Relaxed structures from a DFT study of these cases:
- tricarbonyl(trimethylenemethane)ruthenium adsorbed on a full inhibitor layer of butanoic acid (bound by nPrCOOH → C4H7O2* + ½ H2; 6.1 per nm²) on bare Cu(111)
- the reaction Ru(tmm)(CO)3 → Ru(tmm)(CO)2* + CO* (Ru(tmm)(CO)3 = tricarbonyl(trimethylenemethane)ruthenium) at a full inhibitor layer of butanoic acid (bound by nPrCOOH → C4H7O2* + ½ H2; 6.1 per nm²) on bare Cu(111)
- the reaction Ru(tmm)(CO)3 → Ru(CO)3* + tmm* (Ru(tmm)(CO)3 = tricarbonyl(trimethylenemethane)ruthenium) at a full inhibitor layer of butanoic acid (bound by nPrCOOH → C4H7O2* + ½ H2; 6.1 per nm²) on bare Cu(111)
- the reaction [C4H7O2]* + Ru(tmm)(CO)3 → [C4H7O2]Ru(tmm)(CO)2* + CO (Ru(tmm)(CO)3 = tricarbonyl(trimethylenemethane)ruthenium) at a full inhibitor layer of butanoic acid (bound by nPrCOOH → C4H7O2* + ½ H2; 6.1 per nm²) on bare Cu(111)
- tricarbonyl(trimethylenemethane)ruthenium adsorbed on a full inhibitor layer of butanoic acid (bound by nPrCOOH → C4H7O2* + ½ H2; 6.1 per nm²), less one molecule per cell, on bare Cu(111)
- the reaction Ru(tmm)(CO)3 → Ru(tmm)(CO)2* + CO* (Ru(tmm)(CO)3 = tricarbonyl(trimethylenemethane)ruthenium) at a full inhibitor layer of butanoic acid (bound by nPrCOOH → C4H7O2* + ½ H2; 6.1 per nm²), less one molecule per cell, on bare Cu(111)
- the reaction Ru(tmm)(CO)3 → Ru(CO)3* + tmm* (Ru(tmm)(CO)3 = tricarbonyl(trimethylenemethane)ruthenium) at a full inhibitor layer of butanoic acid (bound by nPrCOOH → C4H7O2* + ½ H2; 6.1 per nm²), less one molecule per cell, on bare Cu(111)
- the reaction [C4H7O2]* + Ru(tmm)(CO)3 → [C4H7O2]Ru(tmm)(CO)2* + CO (Ru(tmm)(CO)3 = tricarbonyl(trimethylenemethane)ruthenium) at a full inhibitor layer of butanoic acid (bound by nPrCOOH → C4H7O2* + ½ H2; 6.1 per nm²), less one molecule per cell, on bare Cu(111)

They can include metastable forms and reference structures, such as a clean host or a free molecule. Learned potentials proposed many of the starting structures, and made any amorphous part.

A slab (C39Cu108H62O19Ru), relaxed in r2SCAN+rVV10 with the first 54 atoms held:
229
Lattice="13.0813 0 0 -6.5407 11.3288 0 0 0 32.5" pbc="T T F"
Cu 2.907 0 6
Cu 7.267 0 6
Cu 11.628 0 6
Cu 0.727 1.259 6
Cu 5.087 1.259 6
Cu 9.448 1.259 6
Cu -1.454 2.518 6
Cu 2.907 2.518 6
Cu 7.267 2.518 6
Cu 0.727 3.776 6
Cu 5.087 3.776 6
Cu 9.448 3.776 6
Cu -1.454 5.035 6
Cu 2.907 5.035 6
Cu 7.267 5.035 6
Cu -3.634 6.294 6
Cu 0.727 6.294 6
Cu 5.087 6.294 6
Cu -1.454 7.553 6
Cu 2.907 7.553 6
Cu 7.267 7.553 6
Cu -3.634 8.811 6
Cu 0.727 8.811 6
Cu 5.087 8.811 6
Cu -5.814 10.07 6
Cu -1.453 10.07 6
Cu 2.907 10.07 6
Cu 1.454 0 8.056
Cu 5.814 0 8.056
Cu 10.174 0 8.056
Cu -0.727 1.259 8.056
Cu 3.634 1.259 8.056
Cu 7.994 1.259 8.056
Cu 1.454 2.518 8.056
Cu 5.814 2.518 8.056
Cu 10.174 2.518 8.056
Cu -0.727 3.776 8.056
Cu 3.634 3.776 8.056
Cu 7.994 3.776 8.056
Cu -2.907 5.035 8.056
Cu 1.454 5.035 8.056
Cu 5.814 5.035 8.056
Cu -0.727 6.294 8.056
Cu 3.634 6.294 8.056
Cu 7.994 6.294 8.056
Cu -2.907 7.553 8.056
Cu 1.454 7.553 8.056
Cu 5.814 7.553 8.056
Cu -5.087 8.811 8.056
Cu -0.727 8.811 8.056
Cu 3.634 8.811 8.056
Cu -2.907 10.07 8.056
Cu 1.454 10.07 8.056
Cu 5.814 10.07 8.056
Cu 2.184 1.245 10.085
Cu 6.514 1.227 10.113
Cu 10.857 1.239 10.094
Cu -0.011 2.508 10.056
Cu 4.35 2.498 10.147
Cu 8.716 2.51 10.095
Cu 2.184 3.763 10.099
Cu 6.518 3.776 10.11
Cu 10.883 3.763 10.064
Cu -0.021 5.039 10.093
Cu 4.34 4.994 10.118
Cu 8.691 5.033 10.143
Cu -2.203 6.286 10.118
Cu 2.174 6.293 10.146
Cu 6.538 6.268 10.102
Cu 0.001 7.525 10.103
Cu 4.342 7.535 10.115
Cu 8.714 7.542 10.147
Cu -2.204 8.793 10.081
Cu 2.197 8.795 10.113
Cu 6.541 8.806 10.094
Cu 4.356 10.042 10.109
Cu -4.377 10.059 10.132
Cu 0.009 10.061 10.099
Cu -2.177 11.294 10.097
Cu 2.174 11.308 10.146
Cu 6.536 11.304 10.083
Cu 7.256 2.487 12.045
Cu 0.673 3.745 12.047
Cu 11.623 0.019 12.085
Cu 0.695 1.272 12.073
Cu 11.652 2.47 12.062
Cu 9.429 3.754 12.101
Cu -1.48 4.988 12.099
Cu 2.893 5.006 12.143
Cu 5.056 6.237 12.064
Cu -1.456 7.522 12.099
Cu 7.24 7.522 12.107
Cu 0.778 8.779 12.067
Cu 5.117 8.8 12.113
Cu -1.423 10.005 12.083
Cu -3.624 11.321 12.099
Cu 5.073 1.203 12.173
Cu 9.453 1.28 12.189
Cu 2.825 2.509 12.156
Cu 5.082 3.716 12.203
Cu 7.238 5.009 12.225
Cu 0.677 6.247 12.186
Cu -3.657 6.334 12.207
Cu 2.901 7.537 12.231
Cu -3.682 8.842 12.17
Cu 2.948 10.058 12.173
Cu -5.843 10.16 12.187
Cu 0.724 11.299 12.18
O 10.561 4.192 13.776
O 6.097 8.066 13.809
O -1.205 8.737 13.799
O 4.13 0.575 13.92
O 7.35 0.109 14.143
O 9.116 1.502 14.127
O 2.573 2.172 14.115
O 2.742 5.001 14.072
O 0.638 5.789 14.12
O 3.432 9.979 14.101
O 5.328 3.487 14.163
O 7.121 4.837 14.218
O -3.411 6.187 14.228
O 2.942 7.797 14.224
O -3.393 9.004 14.152
O 7.075 10.034 14.227
C 3.318 1.292 14.603
C 10.126 5.084 14.593
C -2.231 8.818 14.568
C 6.762 8.876 14.569
C 8.253 0.783 14.709
C 1.694 5.346 14.67
C 3.347 8.88 14.724
C 6.266 4.083 14.762
H 8.082 7.688 15.615
H -0.842 4.146 15.773
H 0.091 8.212 15.945
C 7.203 8.293 15.877
H 11.159 2.803 16.031
C 10.203 4.73 16.05
C -1.994 8.7 16.048
C 3.268 1.043 16.086
H -0.948 6.824 16.051
C 8.324 0.719 16.215
C 6.425 3.803 16.243
C 1.671 5.176 16.166
H 6.447 7.578 16.199
H 4.531 8.046 16.243
C 3.807 8.861 16.164
H 1.144 0.816 16.287
H 7.255 3.091 16.311
H 3.515 4.127 16.34
H 9.258 4.23 16.291
H -3.007 11.327 16.26
H 9.131 0.015 16.447
C -1.696 3.817 16.369
H 1.054 4.294 16.369
C -0.807 7.836 16.442
H -1.833 9.722 16.415
H 4.323 9.799 16.379
H 6.207 0.914 16.486
H 4.079 1.64 16.523
H 3.668 5.854 16.523
H -2.919 8.345 16.509
H 0.24 10.605 16.54
H 8.678 1.684 16.591
H 1.722 2.441 16.57
H 5.536 3.284 16.604
H 7.53 5.595 16.641
H -2.856 5.655 16.633
H 1.121 6.014 16.598
H -4.682 9.877 16.662
C 1.948 1.391 16.756
C 3.039 4.999 16.795
C 7.019 0.291 16.868
H 2.207 7.665 16.931
C 7.539 9.282 16.975
C 6.744 5.008 17.118
H 1.932 9.379 17.104
H 6.713 9.989 17.107
H 5.863 5.655 17.175
C 2.698 8.605 17.18
C -1.341 3.838 17.846
O 11.36 0.554 17.904
C -0.633 7.817 17.954
H -0.491 3.184 18.055
H -1.069 4.846 18.172
H -4.466 7.819 18.17
C 2.008 1.115 18.251
C 2.946 4.851 18.307
H 0.189 7.168 18.265
C 7.818 8.56 18.287
H -0.423 8.821 18.336
C 7.083 0.368 18.384
H 2.218 0.062 18.451
H 10.904 3.504 18.468
H 8.089 3.993 18.481
C 7.17 4.588 18.518
H -1.54 7.461 18.452
H 2.32 3.998 18.581
H 6.929 8.025 18.631
C 3.247 8.551 18.599
H 1.065 1.362 18.743
H 7.282 1.392 18.714
H 2.796 1.703 18.73
H 3.99 7.754 18.7
H 6.148 0.047 18.849
H 3.929 4.705 18.762
H 2.499 5.738 18.765
H 1.345 11.061 18.772
H 3.735 9.49 18.871
C 11.429 0.714 19.036
H 6.403 3.977 19.002
H -4.965 9.247 19.08
H 7.361 5.454 19.156
H 2.455 8.362 19.327
H 8.938 2.068 20.296
H 2.459 10.968 20.69
Ru 11.507 0.993 20.925
C -0.358 2.47 20.881
O 0.341 3.375 20.893
C 9.625 2.196 21.124
C 6.267 10.967 21.284
H 9.788 3.214 21.456
O 7.021 10.142 21.531
C 3.147 11.144 21.506
C 9.771 1.129 22.065
H 3.364 10.292 22.139
C 10.807 1.31 23.033
H 11 2.306 23.412
H 11.045 0.491 23.7

A slab (C39Cu108H62O19Ru), relaxed in r2SCAN+rVV10 with the first 54 atoms held:
229
Lattice="13.0813 0 0 -6.5407 11.3288 0 0 0 32.5" pbc="T T F"
Cu 2.907 0 6
Cu 7.267 0 6
Cu 11.628 0 6
Cu 0.727 1.259 6
Cu 5.087 1.259 6
Cu 9.448 1.259 6
Cu -1.454 2.518 6
Cu 2.907 2.518 6
Cu 7.267 2.518 6
Cu 0.727 3.776 6
Cu 5.087 3.776 6
Cu 9.448 3.776 6
Cu -1.454 5.035 6
Cu 2.907 5.035 6
Cu 7.267 5.035 6
Cu -3.634 6.294 6
Cu 0.727 6.294 6
Cu 5.087 6.294 6
Cu -1.454 7.553 6
Cu 2.907 7.553 6
Cu 7.267 7.553 6
Cu -3.634 8.811 6
Cu 0.727 8.811 6
Cu 5.087 8.811 6
Cu -5.814 10.07 6
Cu -1.453 10.07 6
Cu 2.907 10.07 6
Cu 1.454 0 8.056
Cu 5.814 0 8.056
Cu 10.174 0 8.056
Cu -0.727 1.259 8.056
Cu 3.634 1.259 8.056
Cu 7.994 1.259 8.056
Cu 1.454 2.518 8.056
Cu 5.814 2.518 8.056
Cu 10.174 2.518 8.056
Cu -0.727 3.776 8.056
Cu 3.634 3.776 8.056
Cu 7.994 3.776 8.056
Cu -2.907 5.035 8.056
Cu 1.454 5.035 8.056
Cu 5.814 5.035 8.056
Cu -0.727 6.294 8.056
Cu 3.634 6.294 8.056
Cu 7.994 6.294 8.056
Cu -2.907 7.553 8.056
Cu 1.454 7.553 8.056
Cu 5.814 7.553 8.056
Cu -5.087 8.811 8.056
Cu -0.727 8.811 8.056
Cu 3.634 8.811 8.056
Cu -2.907 10.07 8.056
Cu 1.454 10.07 8.056
Cu 5.814 10.07 8.056
Cu 2.183 1.247 10.088
Cu 6.514 1.226 10.109
Cu 10.86 1.241 10.095
Cu -0.001 2.53 10.085
Cu 4.346 2.499 10.143
Cu 8.716 2.505 10.094
Cu 2.173 3.763 10.117
Cu 6.524 3.775 10.107
Cu 10.881 3.76 10.059
Cu -0.024 5.028 10.093
Cu 4.352 4.993 10.103
Cu 8.693 5.035 10.142
Cu -2.206 6.29 10.11
Cu 2.18 6.289 10.128
Cu 6.543 6.271 10.098
Cu 0.002 7.523 10.098
Cu 4.344 7.538 10.114
Cu 8.715 7.544 10.149
Cu -2.206 8.796 10.082
Cu 2.197 8.798 10.107
Cu 6.541 8.811 10.096
Cu 4.356 10.045 10.111
Cu -4.379 10.062 10.136
Cu 0.008 10.061 10.098
Cu -2.177 11.293 10.097
Cu 2.175 11.307 10.148
Cu 6.537 11.31 10.084
Cu 7.257 2.479 12.044
Cu 11.622 0.022 12.085
Cu 0.692 1.28 12.076
Cu 11.643 2.472 12.065
Cu 9.416 3.746 12.093
Cu 0.663 3.775 12.142
Cu -1.514 5.002 12.073
Cu 2.945 5.009 12.112
Cu 5.071 6.245 12.056
Cu 0.685 6.253 12.149
Cu -1.448 7.516 12.097
Cu 7.24 7.527 12.106
Cu 0.774 8.77 12.064
Cu 5.111 8.803 12.116
Cu -1.427 9.999 12.087
Cu -3.627 11.32 12.102
Cu 5.072 1.199 12.163
Cu 9.449 1.271 12.198
Cu 2.825 2.51 12.162
Cu 5.096 3.706 12.19
Cu 7.24 5.012 12.226
Cu 9.419 6.335 12.216
Cu 2.887 7.526 12.216
Cu -3.684 8.839 12.173
Cu 2.945 10.051 12.175
Cu -5.846 10.164 12.195
Cu 0.72 11.291 12.177
O 10.559 4.162 13.758
O 6.063 8.065 13.809
O -1.21 8.742 13.805
O 4.084 0.546 13.893
O 0.67 5.122 13.923
O 7.338 0.085 14.142
O 9.114 1.465 14.143
O 2.579 2.184 14.138
O 5.374 3.419 14.141
O 2.902 4.999 14.067
O 3.417 9.926 14.107
O 7.109 4.842 14.225
O -3.398 6.155 14.244
O 2.794 7.776 14.215
O -3.402 8.98 14.16
O 7.072 10.015 14.24
C 3.302 1.274 14.602
C 10.134 5.044 14.591
C 1.772 5.053 14.587
C -2.24 8.784 14.572
C 6.745 8.859 14.573
C 8.247 0.744 14.716
C 3.273 8.828 14.72
C 6.283 4.047 14.753
H 8.049 7.627 15.589
H -0.886 3.936 15.717
H -0.92 6.746 15.941
H 0.092 8.166 15.921
C 7.188 8.251 15.869
H 11.032 2.674 16.004
C 10.212 4.664 16.042
C -2.006 8.594 16.045
C 3.27 0.993 16.08
C 1.661 5.024 16.083
C 3.77 8.76 16.146
C 8.321 0.65 16.221
C 6.441 3.752 16.231
H 6.42 7.55 16.195
H 4.482 7.93 16.171
H -2.993 11.277 16.226
H 1.153 0.728 16.305
H 7.288 3.059 16.295
C -1.746 3.671 16.335
H 0.988 4.204 16.344
H 9.238 4.23 16.294
H 3.5 4.003 16.412
H 1.128 5.932 16.381
C -0.798 7.737 16.39
H 4.314 9.68 16.372
H 2.59 11.272 16.436
H 6.203 0.827 16.498
H 4.079 1.589 16.524
H 3.624 5.736 16.54
H -2.921 8.185 16.478
H -1.875 9.594 16.477
H 0.248 10.52 16.533
H 8.673 1.609 16.616
H 1.706 2.361 16.594
H 5.564 3.204 16.578
H -2.778 5.579 16.635
H 7.508 5.557 16.675
H -4.649 9.796 16.657
C 1.953 1.313 16.769
C 2.988 4.886 16.803
C 7.021 0.205 16.871
H 2.177 7.569 16.933
C 7.563 9.217 16.975
C 6.72 4.951 17.125
H 6.755 9.94 17.127
H 5.828 5.585 17.168
C 2.696 8.492 17.194
H 1.944 9.284 17.175
C -1.358 3.668 17.804
O 11.344 0.399 17.911
C -0.624 7.633 17.899
H -0.54 2.968 17.991
H -1.023 4.658 18.127
H 8.622 7.714 18.134
H 0.205 6.978 18.174
C 2.035 1.03 18.262
C 2.804 4.786 18.311
C 7.845 8.472 18.273
H -0.428 8.616 18.337
C 7.085 0.27 18.389
H 10.886 3.377 18.446
H -1.527 7.238 18.374
H 8.044 3.937 18.509
C 7.118 4.521 18.531
H -4.272 11.308 18.453
H 2.18 3.929 18.575
H 4.025 7.561 18.632
H 6.947 7.953 18.623
C 3.299 8.378 18.587
H 7.254 1.297 18.725
H 2.818 1.63 18.734
H 2.315 5.677 18.712
H 1.095 1.255 18.768
H 3.761 4.675 18.828
H 1.365 10.984 18.773
H 3.82 9.296 18.869
H -0.381 11.247 18.851
C 11.426 0.572 19.039
H 6.347 3.896 18.989
H -4.911 9.141 19.071
H 7.284 5.381 19.182
H 2.533 8.183 19.341
H 8.88 1.772 20.337
H 2.563 10.678 20.72
Ru 11.521 0.862 20.926
C -0.443 2.414 20.863
O 0.2 3.36 20.86
C 9.568 1.941 21.156
C 6.376 10.929 21.269
H 9.67 2.966 21.491
O 7.196 10.166 21.506
C 3.25 10.896 21.528
C 9.796 0.882 22.091
H 3.529 10.058 22.154
C 10.833 1.127 23.044
H 10.965 2.133 23.424
H 11.133 0.324 23.706

A slab (C32Cu108H56O16), relaxed in r2SCAN+rVV10 with the first 54 atoms held:
212
Lattice="13.0813 0 0 -6.5407 11.3288 0 0 0 27.5" pbc="T T F"
Cu 2.907 0 6
Cu 7.267 0 6
Cu 11.628 0 6
Cu 0.727 1.259 6
Cu 5.087 1.259 6
Cu 9.448 1.259 6
Cu -1.454 2.518 6
Cu 2.907 2.518 6
Cu 7.267 2.518 6
Cu 0.727 3.776 6
Cu 5.087 3.776 6
Cu 9.448 3.776 6
Cu -1.454 5.035 6
Cu 2.907 5.035 6
Cu 7.267 5.035 6
Cu -3.634 6.294 6
Cu 0.727 6.294 6
Cu 5.087 6.294 6
Cu -1.454 7.553 6
Cu 2.907 7.553 6
Cu 7.267 7.553 6
Cu -3.634 8.811 6
Cu 0.727 8.811 6
Cu 5.087 8.811 6
Cu -5.814 10.07 6
Cu -1.453 10.07 6
Cu 2.907 10.07 6
Cu 1.454 0 8.055
Cu 5.814 0 8.055
Cu 10.174 0 8.055
Cu -0.727 1.259 8.055
Cu 3.634 1.259 8.055
Cu 7.994 1.259 8.055
Cu 1.454 2.518 8.055
Cu 5.814 2.518 8.055
Cu 10.174 2.518 8.055
Cu -0.727 3.776 8.055
Cu 3.634 3.776 8.055
Cu 7.994 3.776 8.055
Cu -2.907 5.035 8.055
Cu 1.454 5.035 8.055
Cu 5.814 5.035 8.055
Cu -0.727 6.294 8.055
Cu 3.634 6.294 8.055
Cu 7.994 6.294 8.055
Cu -2.907 7.553 8.055
Cu 1.454 7.553 8.055
Cu 5.814 7.553 8.055
Cu -5.087 8.811 8.055
Cu -0.727 8.811 8.055
Cu 3.634 8.811 8.055
Cu -2.907 10.07 8.055
Cu 1.454 10.07 8.055
Cu 5.814 10.07 8.055
Cu 2.183 1.227 10.108
Cu 10.884 1.243 10.057
Cu 0.01 2.532 10.09
Cu 4.368 2.504 10.11
Cu 8.694 2.523 10.113
Cu 2.182 3.787 10.112
Cu 10.887 3.752 10.064
Cu -0.013 5.019 10.083
Cu 8.711 5.024 10.126
Cu -2.189 6.29 10.097
Cu 6.525 6.26 10.112
Cu 0.005 7.54 10.115
Cu 4.36 7.527 10.143
Cu 8.707 7.516 10.086
Cu -2.198 8.805 10.06
Cu 2.16 8.773 10.129
Cu 6.516 8.786 10.087
Cu 4.352 10.046 10.069
Cu -4.364 10.079 10.07
Cu 0.004 10.053 10.14
Cu 2.145 11.315 10.073
Cu 6.53 11.316 10.073
Cu 6.52 1.239 10.165
Cu 6.534 3.748 10.159
Cu 4.356 5.016 10.179
Cu 2.197 6.278 10.158
Cu -2.201 11.324 10.159
Cu -3.662 8.828 12.012
Cu 2.902 10.084 12.036
Cu 11.621 0.024 12.097
Cu 9.491 1.224 12.055
Cu 0.696 1.271 12.113
Cu 2.85 2.486 12.07
Cu 11.642 2.456 12.076
Cu 9.479 3.727 12.134
Cu -1.489 4.987 12.056
Cu 0.668 6.259 12.099
Cu -1.483 7.545 12.085
Cu 7.229 7.524 12.083
Cu 5.074 8.856 12.135
Cu -1.483 10.064 12.096
Cu 7.214 10.132 12.05
Cu 5.052 1.208 12.21
Cu 7.32 2.465 12.212
Cu 0.692 3.739 12.17
Cu 5.09 3.709 12.177
Cu 2.911 4.977 12.243
Cu 7.301 5.007 12.155
Cu -3.633 6.322 12.162
Cu 5.107 6.285 12.2
Cu 2.916 7.531 12.201
Cu 0.746 8.742 12.24
Cu 0.751 11.269 12.193
Cu 2.832 0.014 12.303
O -5.028 8.956 13.557
O -1.775 8.855 13.723
O 0.41 5.098 13.842
O 10.438 4.191 13.867
O 4.801 9.337 14.047
O 7.613 0.01 14.148
O 7.727 2.253 14.146
O 4.952 3.547 14.115
O 7.346 5.153 14.099
O 5.533 6.473 14.118
O 3.041 7.947 14.122
O 4.788 1.311 14.179
O -3.208 6.338 14.15
O 2.604 5.021 14.258
O 0.366 8.594 14.288
O -4.093 10.786 14.417
C -2.853 5.22 14.594
C 1.434 5.259 14.614
C -0.815 8.821 14.591
C 3.807 8.808 14.63
C -4.645 9.69 14.566
C 7.744 1.132 14.718
C 4.683 2.461 14.694
C 6.442 5.807 14.685
H 7.097 8.705 15.816
H 3.054 2.858 15.909
H -0.955 3.734 15.943
H 1.579 6.854 15.911
H -4.345 8.143 15.925
C -4.951 9.058 15.892
H 2.477 9.777 15.895
H -1.616 10.161 15.947
C 1.165 5.841 15.975
C -1.26 9.124 15.994
C 3.453 9.294 16.014
C 4.102 2.581 16.081
H 10.593 2.924 16.111
C -2.636 5.06 16.077
H 0.086 5.936 16.102
H 4.477 11.18 16.094
C 7.98 1.102 16.211
C 6.471 5.78 16.193
H -2.155 8.52 16.179
H 3.678 0.53 16.38
H 9.031 0.824 16.356
H -2.11 5.951 16.438
H 4.393 6.227 16.38
H 8.334 3.186 16.54
C -1.912 3.78 16.472
H 6.481 4.723 16.471
H 9.451 5.098 16.541
H 7.44 6.178 16.517
H 7.391 0.279 16.624
H 4.552 3.448 16.572
H 3.271 8.417 16.643
H 5.461 9.828 16.567
H 6.664 2.715 16.666
H 5.438 7.58 16.72
C 4.454 10.241 16.657
C 4.165 1.332 16.935
C 7.678 2.405 16.927
H 2.846 4.931 16.948
C 5.327 6.504 16.876
H 0.661 9.509 16.862
H -5.296 10.852 17.016
H 5.208 1.032 17.074
C 1.787 5.095 17.149
C -0.243 8.949 17.105
C -4.745 9.913 17.127
H 1.33 4.103 17.241
H 0.06 7.904 17.164
H -3.692 10.187 17.211
C -1.702 3.689 17.976
C 4.129 10.491 18.124
H 2.443 1.804 18.164
C 3.497 1.538 18.287
H -1.21 2.755 18.254
H -1.079 4.511 18.338
H 6.834 8.925 18.347
H 3.115 10.879 18.25
C 7.806 2.275 18.437
C 5.274 6.196 18.366
H 2.1 6.845 18.387
C -5.186 9.183 18.389
C -0.8 9.396 18.45
H -1.066 10.456 18.435
H 10.428 3.739 18.511
H 5.081 5.132 18.538
C 1.621 5.864 18.452
H -4.628 8.251 18.516
H 4.821 11.206 18.575
H 8.812 1.955 18.724
H 0.567 6.034 18.688
H -1.706 8.838 18.705
H 4.193 9.561 18.697
H 7.103 1.533 18.828
H 3.977 2.345 18.848
H 3.54 0.636 18.902
H 7.601 3.223 18.939
H 6.222 6.44 18.855
H 4.487 6.759 18.87
H 2.069 5.327 19.291
H -0.077 9.243 19.253
H -5.025 9.793 19.279

A slab (C39Cu108H62O19Ru), relaxed in r2SCAN+rVV10 with the first 54 atoms held:
229
Lattice="13.0813 0 0 -6.5407 11.3288 0 0 0 32.5" pbc="T T F"
Cu 2.907 0 6
Cu 7.267 0 6
Cu 11.628 0 6
Cu 0.727 1.259 6
Cu 5.087 1.259 6
Cu 9.448 1.259 6
Cu -1.454 2.518 6
Cu 2.907 2.518 6
Cu 7.267 2.518 6
Cu 0.727 3.776 6
Cu 5.087 3.776 6
Cu 9.448 3.776 6
Cu -1.454 5.035 6
Cu 2.907 5.035 6
Cu 7.267 5.035 6
Cu -3.634 6.294 6
Cu 0.727 6.294 6
Cu 5.087 6.294 6
Cu -1.454 7.553 6
Cu 2.907 7.553 6
Cu 7.267 7.553 6
Cu -3.634 8.811 6
Cu 0.727 8.811 6
Cu 5.087 8.811 6
Cu -5.814 10.07 6
Cu -1.453 10.07 6
Cu 2.907 10.07 6
Cu 1.454 0 8.056
Cu 5.814 0 8.056
Cu 10.174 0 8.056
Cu -0.727 1.259 8.056
Cu 3.634 1.259 8.056
Cu 7.994 1.259 8.056
Cu 1.454 2.518 8.056
Cu 5.814 2.518 8.056
Cu 10.174 2.518 8.056
Cu -0.727 3.776 8.056
Cu 3.634 3.776 8.056
Cu 7.994 3.776 8.056
Cu -2.907 5.035 8.056
Cu 1.454 5.035 8.056
Cu 5.814 5.035 8.056
Cu -0.727 6.294 8.056
Cu 3.634 6.294 8.056
Cu 7.994 6.294 8.056
Cu -2.907 7.553 8.056
Cu 1.454 7.553 8.056
Cu 5.814 7.553 8.056
Cu -5.087 8.811 8.056
Cu -0.727 8.811 8.056
Cu 3.634 8.811 8.056
Cu -2.907 10.07 8.056
Cu 1.454 10.07 8.056
Cu 5.814 10.07 8.056
Cu 4.371 2.515 10.038
Cu 2.148 1.224 10.12
Cu 6.545 1.232 10.088
Cu 10.877 1.253 10.074
Cu -0.026 2.491 10.072
Cu 8.704 2.498 10.112
Cu 6.547 3.749 10.095
Cu -2.181 3.78 10.13
Cu 2.171 3.773 10.062
Cu -0.035 5.043 10.108
Cu 4.351 5.033 10.138
Cu 8.725 5.025 10.115
Cu -2.183 6.276 10.122
Cu 2.174 6.288 10.137
Cu 6.522 6.291 10.136
Cu 0.007 7.534 10.132
Cu 4.353 7.505 10.142
Cu 8.709 7.543 10.149
Cu -2.229 8.784 10.09
Cu 6.542 8.791 10.094
Cu 0.001 10.029 10.108
Cu 4.326 10.048 10.103
Cu -4.345 10.063 10.133
Cu -2.192 11.311 10.089
Cu 6.523 11.318 10.071
Cu 2.17 8.796 10.17
Cu 2.166 11.291 10.158
Cu 5.086 1.235 12.036
Cu 2.913 2.517 11.999
Cu 0.689 3.749 12.01
Cu 11.599 0.004 12.068
Cu 9.485 1.226 12.146
Cu 11.604 2.5 12.142
Cu 9.455 3.722 12.136
Cu 5.104 3.76 12.084
Cu 2.887 4.97 12.144
Cu 7.264 4.998 12.073
Cu -3.625 6.291 12.137
Cu -1.482 7.546 12.081
Cu 5.087 8.767 12.059
Cu -5.811 10.145 12.065
Cu -1.512 10.076 12.051
Cu 0.679 11.283 12.143
Cu 0.704 1.299 12.201
Cu 7.259 2.455 12.163
Cu 0.711 6.243 12.164
Cu 2.923 7.539 12.18
Cu 7.237 7.53 12.175
Cu 0.743 8.754 12.228
Cu 2.908 0.034 12.251
Cu -1.454 5.023 12.264
Cu 5.069 6.224 12.317
Cu -3.745 8.864 12.261
Cu 2.862 10.08 12.278
O 4.292 2.316 13.61
O -1.668 8.857 13.631
C 5.622 10.586 13.843
H 1.888 2.062 14.039
C 9.452 3.411 13.955
H 0.733 3.481 14.034
O 7.277 4.885 13.968
O -3.368 6.557 14.046
O 6.645 0.054 14.067
O 2.744 4.755 14.098
O 0.895 6.006 14.085
O 7.287 7.579 14.14
O 3.159 7.719 14.1
O 5.584 9.421 14.072
O 7.113 2.23 14.152
O -4.42 9.332 14.174
C 0.898 2.427 14.259
O -1.592 5.246 14.321
O 5.239 5.74 14.301
O 0.45 8.674 14.278
O 2.901 9.925 14.307
O 3.407 0.433 14.395
Ru 12.077 1.054 14.409
C -0.739 8.859 14.543
C 3.903 1.556 14.588
C 7.071 1.083 14.671
C 6.315 5.245 14.707
C 1.895 5.503 14.661
C 7.904 8.491 14.738
C -2.553 5.923 14.768
C 3.205 8.791 14.768
O 9.484 3.277 15.084
H 1.339 0.124 15.519
H -1.042 3.681 15.455
C 0.381 2.066 15.553
C 10.823 0.568 15.687
H 3.526 3.163 15.818
C 0.515 0.697 15.926
C 4.038 2.201 15.937
C -0.818 2.726 15.913
C -1.273 9.097 15.918
H -1.794 10.06 15.86
C 7.688 0.902 16.036
H 5.09 2.477 16.032
H 1.55 11.22 16.044
H 8.521 1.596 16.072
C 2.073 5.834 16.116
H 4.363 7.715 16.143
H -2.07 8.365 16.055
C 3.85 8.677 16.144
H 6.98 3.989 16.244
C 6.608 5.018 16.174
C -2.911 5.934 16.242
C 7.587 8.646 16.219
H 6.692 9.278 16.232
H 4.63 9.437 16.158
H 9.454 5.114 16.345
H 3.136 6.013 16.268
H 1.535 6.768 16.271
H 7.481 5.643 16.38
H -3.491 6.839 16.418
H 7.252 7.677 16.597
O 10.38 0.342 16.729
H -4.038 10.157 16.66
H 0.109 0.377 16.879
H -1.295 2.492 16.857
H 0.531 4.562 16.893
H 0.492 9.81 16.866
H 2.453 1.28 17.04
H 2.118 3.859 16.992
H 0.264 8.097 17.003
C -0.266 9.05 17.042
H 3.954 0.411 17.123
C 3.53 1.418 17.137
H 4.681 4.63 17.052
C 1.57 4.796 17.11
H 5.167 6.308 17.091
C -4.45 9.264 17.132
H -1.326 4.822 17.158
C 5.538 5.288 17.21
H -1.084 6.549 17.213
H 5.967 0.512 17.278
C 6.851 1.149 17.281
H 6.5 2.183 17.281
C -1.842 5.768 17.304
H -3.609 8.582 17.259
C 3.05 8.857 17.427
H 2.485 9.786 17.378
H 2.331 8.051 17.556
C -0.893 9.232 18.417
C 3.818 2.085 18.478
H 3.387 3.086 18.529
C 1.695 5.301 18.541
C -5.013 9.582 18.51
H -1.43 10.182 18.492
H -5.833 10.301 18.457
C 7.657 0.917 18.553
H 8.533 1.569 18.583
C 6.087 5.111 18.621
H -1.608 8.437 18.637
C 3.985 8.897 18.63
H 4.676 9.74 18.557
H 1.474 11.217 18.618
H 4.887 2.182 18.669
C -2.468 5.781 18.694
H 1.085 6.197 18.69
H 4.582 7.983 18.697
H 6.494 4.107 18.765
H 9.928 4.938 18.815
H 2.73 5.568 18.778
H 6.898 5.821 18.813
H -3.046 6.694 18.864
H 7.675 8.682 18.991
H -0.132 9.221 19.201
H -4.244 10 19.164
H 3.387 1.501 19.295
H 1.366 4.551 19.263
H 7.052 1.116 19.441
H 5.317 5.269 19.379
H -1.71 5.715 19.477
H 3.428 8.999 19.564
